Formula, Case, Theory, "Bond length r(Li–Cl) at the defect centre (64-site cell, one-point Brillouin-zone sampling) [Å]"
cubic ZnSe, "Li substitutional on Zn paired with a Cl substitutional on Se (Li_Zn–Cl_Se), charge state 0, C_3v symmetry", PBEsol at r²SCAN's lattice, 2.465